Computed values

Within r2SCAN+U, tetragonal Ac2CoLiO6 (space group I4/mmm) is found to have a nearest neighbours (Co–O) of 1.84 Å, a nearest neighbours (Li–O) of 2.04 Å and a nearest neighbours (Ac–O) of 2.74 Å. Within r2SCAN+U, tetragonal BaCoCuO5Y (space group P4/nmm) is found to have a nearest neighbours (Co–O) of 1.79 Å, a nearest neighbours (Cu–O) of 1.97 Å, a nearest neighbours (Y–O) of 2.40 Å and a nearest neighbours (Ba–O) of 2.75 Å. rhombohedral Dy3S8SmTl4 (space group R-3m) was studied in r2SCAN+rVV10, where its nearest neighbours (Dy–S) equals 2.74 Å, its nearest neighbours (Sm–S) equals 2.79 Å and its nearest neighbours (Tl–S) equals 3.18 Å. orthorhombic BCrFe (space group Fmmm) was studied in DFT (r2SCAN), where its nearest neighbours (B–B) equals 2.10 Å, its nearest neighbours (Fe–B) equals 2.17 Å and its nearest neighbours (Cr–B) equals 2.19 Å. triclinic C28H36N2 (space group P-1) was studied in r2SCAN+rVV10, where its nearest neighbours (C–H) equals 1.08 Å, its nearest neighbours (C–N) equals 1.16 Å and its nearest neighbours (C–C) equals 1.39 Å. hexagonal Ag6GaZn6 (space group P6/mmm) was studied in DFT (r2SCAN), where its nearest neighbours (Zn–Zn) equals 2.54 Å, its nearest neighbours (Ag–Ag) equals 2.72 Å, its nearest neighbours (Ag–Zn) equals 2.74 Å and its nearest neighbours (Ag–Ga) equals 2.94 Å. tetragonal Pd2SnY5 (space group I4/mcm) was studied in DFT (r2SCAN), where its nearest neighbours (Pd–Pd) equals 2.98 Å, its nearest neighbours (Y–Pd) equals 2.99 Å and its nearest neighbours (Y–Sn) equals 3.29 Å. Within DFT (r2SCAN), rhombohedral Fe7Y2 (space group R-3m) is found to have a nearest neighbours (Fe–Fe) of 2.45 Å and a nearest neighbours (Y–Fe) of 2.99 Å. SrLa2TiN4 (space group Cmcm) was studied in DFT (r2SCAN), where its nearest neighbours (Ti–N) equals 1.87 Å, its nearest neighbours (La–N) equals 2.48 Å and its nearest neighbours (Sr–N) equals 2.87 Å. rhombohedral Na6O6Pu (space group R-3) was studied in DFT (r2SCAN), where its nearest neighbours (Pu–O) equals 2.09 Å and its nearest neighbours (Na–O) equals 2.29 Å. Within DFT (r2SCAN), monoclinic Ag4Sn7Sr3 (space group C2/m) is found to have a nearest neighbours (Ag–Sn) of 2.74 Å, a nearest neighbours (Sn–Sn) of 2.88 Å, a nearest neighbours (Sr–Sn) of 3.42 Å and a nearest neighbours (Sr–Ag) of 3.43 Å. cubic Cs3F6Mo (space group Fm-3m) was studied in r2SCAN+U, where its nearest neighbours (Mo–F) equals 2.06 Å and its nearest neighbours (Cs–F) equals 2.78 Å. Within DFT (r2SCAN), BaAg2In (space group R-3m) is found to have a nearest neighbours (Ag–In) of 2.84 Å and a nearest neighbours (Ba–Ag) of 3.35 Å. hexagonal Cl9Cs3Mo2 (space group P63/mmc) was studied in r2SCAN+U+rVV10, where its nearest neighbours (Mo–Cl) equals 2.41 Å and its nearest neighbours (Cs–Cl) equals 3.58 Å. Within DFT (r2SCAN), tetragonal CrV4W4 (space group I4/mmm) is found to have a nearest neighbours (V–V) of 2.61 Å and a nearest neighbours (W–Cr) of 2.62 Å. Within DFT (r2SCAN), monoclinic OSc4Zr (space group C2/c) is found to have a nearest neighbours (Sc–O) of 2.23 Å and a nearest neighbours (Sc–Zr) of 3.17 Å. Na3HfF8 (space group Cmcm) was studied in DFT (r2SCAN), where its nearest neighbours (F–F) equals 1.99 Å, its nearest neighbours (Hf–F) equals 1.99 Å and its nearest neighbours (Na–F) equals 2.20 Å. Within DFT (r2SCAN), LaCoRuP2 (space group I-4m2) is found to have a nearest neighbours (Co–P) of 2.26 Å, a nearest neighbours (Ru–P) of 2.26 Å and a nearest neighbours (La–P) of 3.19 Å. Within DFT (r2SCAN), hexagonal AlCu6Li (space group P-6m2) is found to have a nearest neighbours (Cu–Cu) of 2.53 Å, a nearest neighbours (Cu–Al) of 2.55 Å and a nearest neighbours (Li–Cu) of 2.55 Å. Ti4MnFe (space group P4/mmm) was studied in DFT (r2SCAN), where its nearest neighbours (Ti–Mn) equals 2.56 Å and its nearest neighbours (Ti–Fe) equals 2.58 Å. monoclinic Cu2O5Ru (space group C2/m) was studied in r2SCAN+U, where its nearest neighbours (Ru–O) equals 1.74 Å and its nearest neighbours (Cu–O) equals 1.91 Å. Within DFT (r2SCAN), rhombohedral AuPd3Sr2 (space group R-3m) is found to have a nearest neighbours (Pd–Au) of 2.79 Å and a nearest neighbours (Sr–Pd) of 3.27 Å. Ni4Ge3Te (space group Pmm2) was studied in DFT (r2SCAN), where its nearest neighbours (Ni–Ge) equals 2.38 Å, its nearest neighbours (Ni–Ni) equals 2.40 Å and its nearest neighbours (Ni–Te) equals 2.52 Å. Within r2SCAN+rVV10, monoclinic Cl5FeLa4 (space group C2/m) is found to have a nearest neighbours (La–Fe) of 2.37 Å and a nearest neighbours (La–Cl) of 2.90 Å. trigonal Au3RbS2 (space group P-3m1) was studied in r2SCAN+rVV10, where its nearest neighbours (Au–S) equals 2.34 Å and its nearest neighbours (Rb–S) equals 3.63 Å. Within r2SCAN+rVV10, tetragonal BaSb2Sn (space group I4/mcm) is found to have a nearest neighbours (Sn–Sb) of 2.88 Å and a nearest neighbours (Ba–Sb) of 3.62 Å. trigonal F6NbZn (space group P312) was studied in DFT (r2SCAN), where its nearest neighbours (Nb–F) equals 1.99 Å and its nearest neighbours (Zn–F) equals 2.03 Å. orthorhombic Sr3Mn2CmO8 (space group Amm2) was studied in r2SCAN+U, where its nearest neighbours (Mn–O) equals 1.91 Å, its nearest neighbours (Cm–O) equals 2.38 Å and its nearest neighbours (Sr–O) equals 2.42 Å. Within r2SCAN+U+rVV10, CoMn2Br6 (space group C2/m) is found to have a nearest neighbours (Co–Br) of 2.54 Å and a nearest neighbours (Mn–Br) of 2.62 Å. LaCuSbO (space group P4/nmm) was studied in DFT (r2SCAN), where its nearest neighbours (La–O) equals 2.38 Å and its nearest neighbours (Cu–Sb) equals 2.61 Å. CaAg11Zn (space group C2/m) was studied in DFT (r2SCAN), where its nearest neighbours (Ag–Zn) equals 2.64 Å, its nearest neighbours (Ag–Ag) equals 2.70 Å and its nearest neighbours (Ca–Ag) equals 3.34 Å. Within DFT (r2SCAN), monoclinic Co4Ir3Ni2 (space group C2/m) is found to have a nearest neighbours (Co–Co) of 2.43 Å and a nearest neighbours (Ni–Ir) of 2.50 Å.